Calculated properties

| Crystal | Symmetry | Case | Functional | Remark | E_form [eV] |
|---|---|---|---|---|---|
| GeO₈Zr₃ | No. 121 | V_Zr⁰ center (8-fold site), 24-atom supercell, referenced to the pure elements | AM05 | doubtful: it includes the strain energy of another functional's geometry | 16.82 |
| MgZn2O3 | I-4m2 | neutral Zn vacancy, 30-atom cell, from the pure elements | LDA | doubtful: it includes the strain energy of another functional's geometry | 6.14 |
| anatase hafnium(IV) oxide | - | V_Hf⁰ center, in the oxygen-rich limit, using a cell of 30 atoms | SevenNet-0 (machine-learned potential) | - | 6.25 |
| CN₂Ti₃ | No. 12 | V_Ti⁰ center (site 2 of 4), 36-atom supercell, referenced to the pure elements | PET-OMat-S (machine-learned potential) | - | 4.48 |
| Al₁₀MoNb | No. 148 | Mo_Nb⁰ center, 48-atom supercell, referenced to the pure elements | PBEsol | doubtful: it includes the strain energy of another functional's geometry | 0.19 |
| C₅Hf₂Ta₃ | No. 71 | V_Hf⁰ center, 30-atom supercell, referenced to the pure elements | PBE | doubtful: it includes the strain energy of another functional's geometry | 6.41 |
| AlInGaPSb2 | P21 | neutral Ga vacancy, 24-atom cell, from the pure elements | rSCAN | doubtful: it includes the strain energy of another functional's geometry | 2.58 |
| Zr3TiO8 | I-42m | neutral Zr vacancy (8-fold site), 24-atom cell, from the pure elements | PBE | doubtful: it includes the strain energy of another functional's geometry | 16.17 |
| Cs2SnI6 | Fm-3m | neutral Cs interstitial, 36-atom cell, from the pure elements | vdW-DF-cx | doubtful: it includes the strain energy of another functional's geometry | -2.62 |
| BiCoZr | No. 216 | V_Zr⁰ center, 24-atom supercell, referenced to the pure elements | PBEsol | - | 3.99 |
| TiWAl6 | C2/m | neutral C interstitial, 24-atom cell, from the pure elements | PET-OMat-S (machine-learned potential) | - | 1.42 |
| HfZr3O8 | Amm2 | neutral O vacancy (site 4 of 6), 24-atom cell, from the pure elements | RPBE | doubtful: it includes the strain energy of another functional's geometry | 5.47 |
| AlGaPSb | No. 25 | Cuᵢ⁰ center, 32-atom supercell, referenced to the pure elements | PBEsol | - | 1.45 |
| rhodium monoboride | No. 194 | Cᵢ⁰ center, in the boron-rich limit, using a cell of 32 atoms | PBEsol | - | 4.74 |
| zirconium pentatelluride | No. 63 | Zrᵢ⁰ center, in the tellurium-rich limit, using a cell of 36 atoms | r2SCAN+D3(BJ) | - | 3.15 |
| Ga2Al3P5 | Imm2 | neutral Ga-on-Al antisite (site 2 of 2), 30-atom cell, from the pure elements | PBE | doubtful: it includes the strain energy of another functional's geometry | 0.41 |